DFT results

Be$_3$Cd$_3$S$_5$Se (P3m1, trigonal) by GLLB-SC => hole conductivity effective mass (directional harmonic mean) 0.657 m0
NbO$_{10}$TaV$_2$ (Amm2, orthorhombic), under biaxial strain of +3% in the (001) plane by PW91 (remark: doubtful) => hole conductivity effective mass (directional harmonic mean) 2.544 m0
O$_4$TeZn (F$\bar{4}$3m, cubic) by PBEsol (remark: doubtful) => hole conductivity effective mass (directional harmonic mean) 8.422 m0
Al4PAsSb2 (R3m) by PBEsol => hole conductivity effective mass (directional harmonic mean) 0.236 m0
cubic O$_2$Zr (Fm$\bar{3}$m, cubic), P = 10 GPa by PBE => hole conductivity effective mass (directional harmonic mean) 0.706 m0
AlN$_5$Sc$_4$ (Immm, orthorhombic) by r2SCAN => hole conductivity effective mass (directional harmonic mean) 0.383 m0, Hill shear modulus 164.9 GPa, Hill-averaged Young's modulus 395.7 GPa, polycrystalline Poisson's ratio ν (Hill average) 0.200, longitudinal wave speed c$_L$ in a polycrystal 10.17 km/s
tetragonal LaOCl (P4/nmm) by PBE (remark: doubtful) => hole conductivity effective mass (directional harmonic mean) 1.082 m0
HfSe$_4$Zr (P2$_1$/m, monoclinic), under uniaxial strain of -2% in the [100] direction by PBE => hole conductivity effective mass (directional harmonic mean) 0.293 m0, strain energy E$_s$ 2.266 meV/atom, uniaxial stress (tension positive) -1.481 GPa
AlGaPSb (I2$_1$2$_1$2$_1$, orthorhombic) by PBE => hole conductivity effective mass (directional harmonic mean) 0.145 m0, Hill shear modulus 36.55 GPa, Hill-averaged Young's modulus 91.10 GPa
GaN$_3$Sc$_2$ (C2/m, monoclinic), under uniaxial strain of -2% in the [100] direction by PBE => hole conductivity effective mass (directional harmonic mean) 0.535 m0, strain energy E$_s$ 5.057 meV/atom, uniaxial stress (tension positive) -7.303 GPa
BePbF4 (Pnma), at 2 GPa by rev-vdW-DF2 (remark: doubtful) => hole conductivity effective mass (directional harmonic mean) 4.675 m0
HfO$_4$Ti (P2$_1$/c, monoclinic), +2.25% shear deformation between [001] and [010] by WC => hole conductivity effective mass (directional harmonic mean) 2.548 m0, strain energy E$_s$ 3.354 meV/atom, σ$_{shear}$ 4.186 GPa